compound	space group	case	theory	result
rhombohedral Si₆C	R3m	-	GFN1-xTB (tight binding)	electronic density of states near the Fermi level (within about 0.4 eV) 0.096 states/eV per atom
monoclinic Sc₃SiTe₂	C2/m	I_{Te} (site 2 of 3), sublattice concentration 1/12	r²SCAN	electronic density of states near the Fermi level (within about 0.4 eV) 0.429 states/eV per atom
LiFePb2O6	R3	neutral Li vacancy, 40-atom cell	r²SCAN	electronic density of states near the Fermi level (within about 0.4 eV) 0.213 states/eV per atom; spin polarization near the Fermi level -58.25 %; M_tot per cell 5.847 μB; largest on-site spin moment 1.569 μB
triclinic TaW₃S₃Se₅	P1	Re_{W} (next to 1 S and 5 Se), sublattice concentration 1/6	r2SCAN+rVV10	electronic density of states near the Fermi level (within about 0.4 eV) 0.277 states/eV per atom
tetragonal Hf₂Zn	I4/mmm	Zr_{Hf}, sublattice concentration 1/18	AM05	electronic density of states near the Fermi level (within about 0.4 eV) 0.743 states/eV per atom
tetragonal Y₄SnBi₂	I4̄2d	Pb_{Sn}, sublattice concentration 1/4	HSE06	electronic density of states near the Fermi level (within about 0.4 eV) 0.804 states/eV per atom
orthorhombic HfZr₂Ni₄Ge₂Si₂	Immm	-	HSE06	electronic density of states near the Fermi level (within about 0.4 eV) 0.276 states/eV per atom; energy relative to the composition-weighted average of Zr₃Ni₄Ge₂Si₂ and Hf₃Ni₄Ge₂Si₂ in their Immm forms 13.19 meV/atom
cubic Ti₆ZnSn	Pm3̄	-	r²SCAN	electronic density of states near the Fermi level (within about 0.4 eV) 1.269 states/eV per atom